Task: estimate the RPA@r2SCAN result for ordered Sn0.5Si0.5O2 (space group Cmmm).
Answer: energy of formation -2.30 eV/atom

Task: estimate the PBEsol result for Nb6C (space group P-31m).
Answer: energy of formation 0.00 eV/atom

Q: What does r2SCAN give for Ta2TiGe3C6 (space group P3m1)?
A: The energy of formation is 0.16 eV/atom.

Task: estimate the PBEsol result for Sr5Bi2OS (space group P4/mmm).
Answer: energy of formation -1.61 eV/atom

Q: What does LDA give for Y3MoO6 (space group R-3) (remark: doubtful: it includes the strain energy of another functional's geometry)?
A: The energy of formation is -3.44 eV/atom.

Q: What does MACE-MPA-0 (machine-learned potential) give for Ba3HfGeO7 (space group I4mm)?
A: The energy of formation is -2.87 eV/atom.

Task: estimate the MS2 result for KFeAlH6 (space group P312) (remark: doubtful: it includes the strain energy of another functional's geometry).
Answer: energy of formation -0.31 eV/atom

Q: What does PET-OMAD-S (machine-learned potential) give for In5CN4 (space group I4/m)?
A: The energy of formation is 0.43 eV/atom.

Task: estimate the PBEsol result for CoNi2In4 (space group R-3m).
Answer: energy of formation 0.03 eV/atom

Task: estimate the HSE06 result for Ti2Co (space group I4/mcm).
Answer: energy of formation -0.06 eV/atom

Q: What does MACE-MPA-0+D3(BJ) (machine-learned potential) give for La2Hf2O5Se2 (space group I4/mmm)?
A: The energy of formation is -3.30 eV/atom.

Q: What does SevenNet-l3i5 (machine-learned potential) give for MnNi3Al2 (space group P-3m1)?
A: The energy of formation is -0.52 eV/atom.

In experiments on VO (Fm-3m), the formation enthalpy is -100 kcal/mol (298 K).
Q: What does PBEsol give for VO (space group P4/nmm)?
A: The energy of formation is -1.76 eV/atom.

Task: estimate the RPA@r2SCAN result for Mg2Ti4CN (space group P-3m1).
Answer: energy of formation -0.69 eV/atom

Q: What does r2SCAN give for YAgSi (space group P6_3/mmc)?
A: The energy of formation is -0.61 eV/atom.

Task: estimate the N12 result for Sn5Ge4Si7 (space group Pm) (remark: doubtful: it includes the strain energy of another functional's geometry).
Answer: energy of formation 0.17 eV/atom